In2Ge2O7 (space group Fd-3m), +0.75% biaxial strain in the (111) plane | PET-OMAD-S (machine-learned potential) | elastic strain energy 0.994 meV/atom | mean in-plane stress σ_∥ (positive = tensile) 1.992 GPa
B2 RhIn, -0.5% biaxial strain in the (110) plane | SevenNet-0 (machine-learned potential) | elastic strain energy 0.574 meV/atom | mean in-plane stress σ_∥ (positive = tensile) -1.093 GPa
hexagonal cadmium telluride, +3% shear strain between [0001] and [11-20] | MACE-MPA-0 (machine-learned potential) | elastic strain energy 1.029 meV/atom | stress in shear 0.299 GPa
B2Al2NP3 (space group P3m1, #156), +1% uniaxial strain along [11-20] | PET-OMat-S (machine-learned potential) | elastic strain energy 0.812 meV/atom | uniaxial tensile stress (negative in compression) 1.956 GPa
β-Li3TaO4 (space group C2/c), -1% uniaxial strain along [100] | PBEsol | elastic strain energy 0.345 meV/atom | uniaxial tensile stress (negative in compression) -0.961 GPa
Ag2Sn2SiGeSe8 (space group C2), -2% biaxial strain in the (010) plane | CHGNet 0.3.0 (machine-learned potential) (remark: doubtful: it relaxed to a cell whose proportions differ from the given one's by over 8%) | elastic strain energy 0.777 meV/atom | mean in-plane stress σ_∥ (positive = tensile) -0.234 GPa
Cd7ZnSeTe7 (space group R3m), +1% biaxial strain in the (0001) plane | PBEsol | elastic strain energy 1.419 meV/atom | mean in-plane stress σ_∥ (positive = tensile) 0.732 GPa
Sn4S6SeTe (space group R3m, #160), +5.4% shear strain between [11-20] and [0001] | PBEsol | elastic strain energy 5.403 meV/atom | stress in shear 1.267 GPa